## Ta₃Mn₃Sb₂ (space group Pmm2)
SevenNet-l3i5 (machine-learned potential) results
formation enthalpy: 0.04 eV/atom

## HfSSe (space group P2/m)
PET-OMAD-S+D3(BJ) (machine-learned potential) results
formation enthalpy: -1.51 eV/atom

## PbAs₂Se₂Te₂ (space group R3̄m)
LDA results
remark: doubtful: it includes the strain energy of another functional's geometry
formation enthalpy: -0.14 eV/atom

## ordered Hf₀.₅Ti₀.₅SnS₄ (space group C2/m)
LDA results
remark: doubtful: it includes the strain energy of another functional's geometry
formation enthalpy: -0.94 eV/atom

## Zn₂PBr (space group P3m1), nanosheet, layer count 1
r²SCAN+D3(BJ) results
formation enthalpy: -0.46 eV/atom

## K₃B₂Ta₃O₁₂ (space group P6̄2m)
LDA results
remark: doubtful: it includes the strain energy of another functional's geometry
formation enthalpy: -2.99 eV/atom

## ordered GaTe₀.₂₅Se₀.₂₅S₀.₅ (space group Cm)
MACE-MPA-0+D3(BJ) (machine-learned potential) results
formation enthalpy: -0.56 eV/atom

## ordered CdS₀.₆Se₀.₄ (space group R3m)
revPBE+D3 results
remark: doubtful: it includes the strain energy of another functional's geometry
formation enthalpy: -0.68 eV/atom

## CsRbSBr₃I₃ (space group R3m)
PBEsol results
formation enthalpy: -0.91 eV/atom

## In₂AlAs₃ (space group P3m1)
PBE results
formation enthalpy: -0.30 eV/atom

## ordered Sn₀.₅Ge₀.₃Si₀.₂ (space group R3m)
r²SCAN results
formation enthalpy: 0.12 eV/atom

## AgCuClBr (space group P3m1)
PBEsol results
formation enthalpy: -0.37 eV/atom

## Y₂LuScO₆ (space group R3)
PBE results
remark: doubtful: it includes the strain energy of another functional's geometry
formation enthalpy: -3.46 eV/atom

## ordered Si₀.₅Sn₀.₅ (space group F4̄3m)
LDA results
formation enthalpy: 0.14 eV/atom

## W3MoO12 (space group P4mm)
PBE results
formation enthalpy: -2.08 eV/atom

## Mn₂Sb (space group P4/nmm)
RPBE results
remark: not the ground state; doubtful: it includes the strain energy of another functional's geometry
formation enthalpy: 0.20 eV/atom
expt.: formation enthalpy -7.8 kcal/mol (298 K)

## Zn4Hg5S3Te6 (space group P1)
PBE results
formation enthalpy: -0.31 eV/atom

## PtVSi (space group P6₃/mmc)
MACE-MPA-0 (machine-learned potential) results
formation enthalpy: -0.56 eV/atom

## TaSnSe4 (space group P2/m)
SevenNet-0 (machine-learned potential) results
remark: doubtful: it includes the strain energy of another functional's geometry
formation enthalpy: -0.58 eV/atom

## YAl₃Ga₂N₆ (space group Pmm2)
PET-OMAD-S (machine-learned potential) results
formation enthalpy: -0.91 eV/atom

## TiWNi₄ (space group C2/m)
WC results
remark: doubtful: it includes the strain energy of another functional's geometry
formation enthalpy: -0.28 eV/atom

## ordered YOBr₀.₇₅Cl₀.₂₅ (space group I4mm)
SevenNet-0 (machine-learned potential) results
formation enthalpy: -3.03 eV/atom

## ordered Si₀.₅Ge₀.₂₅Sn₀.₂₅ (space group R3m)
PET-OMat-S (machine-learned potential) results
formation enthalpy: 0.13 eV/atom

## ordered Cd₀.₅Mg₀.₂₅Hg₀.₂₅S₀.₅Te₀.₅ (space group Cm)
r²SCAN results
formation enthalpy: -0.68 eV/atom